Calculated properties

1. Ti7BiGa4N4 (titanium bismuth gallium nitride) (space group P-3m1, trigonal), far pair: OFR2 density of electronic states g(E) within roughly 0.4 eV on either side of the Fermi level 0.473 states/eV per atom
2. Rh3Pt (space group Pm-3m): HSE06 hybrid DFT density of electronic states g(E) within roughly 0.4 eV on either side of the Fermi level 1.058 states/eV per atom
3. Zr2AgS4 (space group Fd-3m): r²SCAN-L density of electronic states g(E) within roughly 0.4 eV on either side of the Fermi level 0.423 states/eV per atom
4. intermetallic MnFe4Ni15 (space group P4/mmm, tetragonal): GGA-PBEsol density of electronic states g(E) within roughly 0.4 eV on either side of the Fermi level 0.850 states/eV per atom, DOS spin polarization near E_F -42.60 %, highest spin magnetic moment among all atomic sites 3.216 Bohr magnetons
5. TiZr3SeTe7 (space group P3m1, trigonal), Te-site Bi (site 6 of 7), 1 in 21: DFT-LDA density of electronic states g(E) within roughly 0.4 eV on either side of the Fermi level 0.516 states/eV per atom
6. intermetallic Zr2Ir3Ni3 (space group Pmmm, orthorhombic), Ir-site Fe (site 3 of 3), 16.7% Fe: HSE06 hybrid DFT density of electronic states g(E) within roughly 0.4 eV on either side of the Fermi level 0.197 states/eV per atom, DOS spin polarization near E_F -43.20 %, net magnetic moment of the simulation cell (spin only) 5.98 Bohr magnetons, highest spin magnetic moment among all atomic sites 3.236 Bohr magnetons
7. intermetallic MnFeAu4Ag12 (space group P-1, triclinic): HISS density of electronic states g(E) within roughly 0.4 eV on either side of the Fermi level 0.230 states/eV per atom, DOS spin polarization near E_F -6.84 %, highest spin magnetic moment among all atomic sites 4.625 Bohr magnetons
8. MgNi2Si2 (magnesium nickel silicide) (space group I4/mmm, tetragonal), Si-site Ge, 1 in 10: HSE06 hybrid DFT density of electronic states g(E) within roughly 0.4 eV on either side of the Fermi level 0.381 states/eV per atom